Calculated properties

According to rev-vdW-DF2//r2SCAN+rVV10, the etch step (*Ge)(*GeH)Ge(OH)2 + H2O(g) + H2O(g) → (*Ge)Ge(OH)3 + *GeH2 + H2O(g) (H2O breaking the Ge-Ge chain bond, with a second H2O as the proton's relay; once the site has reacted with 1 H2O) on H-terminated Ge(110) (one H per surface Ge atom) (A_cell = 1.36 nm²) (remark: r2SCAN+rVV10 missed its lab check on barriers; a higher saddle may lie on the way; the saddle covers only a later part of the step) has an E(TS) − E(adsorbed reactants) of 1.74 eV and an ETS (relative to separated reactants) of 0.79 eV.
According to transition-state theory on HSE06-D3(BJ)//r2SCAN+rVV10 with a CCSD(T) cluster correction, the reaction O-Sn(NMe2)2(OH)* + H2O → O-Sn(NMe2)(OH)2* + HNMe2 (co-reactant's ligand exchange; following O-H* + Sn(NMe2)4 → O-Sn(NMe2)3* + HNMe2 and then O-Sn(NMe2)3* + H2O → O-Sn(NMe2)2(OH)* + HNMe2; the grafted Sn is bonded to one O of the surface) on SiO2(101) (α-cristobalite, 4.9 single silanols/nm²) (A_cell = 1.63 nm²) (remark: r2SCAN+rVV10 missed its lab check on barriers; the products lie above the transition state) has a log10(r/s⁻¹) per free site from the gas at 1 Torr and 100 °C of 4.1, a log10(r/s⁻¹) per free site from the gas at 1 Torr and 200 °C of 3.3, a log10(r/s⁻¹) per free site from the gas at 1 Torr and 300 °C of 2.7, a log10(r/s⁻¹) per free site from the gas at 1 Torr and 400 °C of 2.4, a decadic logarithm of the unimolecular rate constant (s⁻¹) for reaction of the adsorbed complex at 100 °C of 6.8 and a decadic logarithm of the unimolecular rate constant (s⁻¹) for reaction of the adsorbed complex at 200 °C of 7.9.
According to rev-vdW-DF2//r2SCAN+rVV10, the reaction 1/2 S2(g) → S(surface) on bare Ag(111) following sulfur adsorption, 6.9 × 10¹⁴ cm⁻² S added (0.86 nm² slab cell) (remark: r2SCAN+rVV10 missed its lab check; a rebuilt layer, which a real surface needn't reach) has a mean ΔE_rxn from zero up to this coverage of -1.16 eV and an incremental reaction energy, averaged from 4.6 per nm² up to this coverage of -1.09 eV.
At the binary-encounter-Bethe (BEB) theory on G0W0 levels//ωB97X-D3(BJ) level, gaseous BH (name: boron monohydride) (remark: not checked against measurements) shows a total electron ionization cross section at 70 eV of 2.85 Å², a total electron ionization cross section at 100 eV of 2.64 Å², a total electron ionization cross section at 200 eV of 1.94 Å², a total electron ionization cross section at 500 eV of 1.08 Å² and a total electron ionization cross section at 1000 eV of 0.643 Å².
According to detailed balance with unit sticking on optB88-vdW//rev-vdW-DF2, CO_ads on iridium (100) (remark: the same calculation in rev-vdW-DF2 missed its lab check on binding energies) has a lg(k_des/s⁻¹) at T = 200 °C of -7.1, a lg(k_des/s⁻¹) at T = 300 °C of -3.2 and a lg(k_des/s⁻¹) at T = 400 °C of -0.4.
According to r2SCAN, a N(i) center in hafnium zirconate (HfZrO4) (space group Pc) (net magnetization 0 μB (q = +5), 1 μB (q = +4), metastable geometry for q = +4) (remark: one charge is never the lowest (negative U); an unsure charge correction; one charge would lose its carrier to a band; a lower structure may be missing) has a mass-weighted lattice relaxation ΔQ between the +5 and +4 charge states of 5.71 amu^½ Å and a largest atomic displacement between the +5 and +4 charge states of 0.68 Å.
According to HSE06 ΔSCF on r2SCAN+rVV10 geometries, a Ga atom (bonded to 3 Cl, and to O of the surface) of intact adsorbed GaCl3 on (OH + H)/Si(100)-(2×1) (one pair per dimer, all OH on one side of the row) (coverage 0.85 × 10¹⁴ cm⁻²) (remark: its lab check passed, but had no case like this; the surface is metastable, as it has a lower form; its calibration, in a metal, may not carry over) has a BE(Ga 2p3/2) relative to E_vac of the surface prior to adsorption (single-line experimental calibration) of 1123.34 eV.
At the HSE06 on r2SCAN geometries level, an In atom (bonded to 6 O at 2.08 to 2.50 Å) in amorphous In-Ga-Zn-O (In:Ga:Zn = 3:2:1) (melt-quench model no. 6, without defects) (remark: such values missed their lab check, which had only other elements; a learned potential made the glass) shows a quadrupole coupling constant C_Q of ¹¹⁵In of 264 MHz.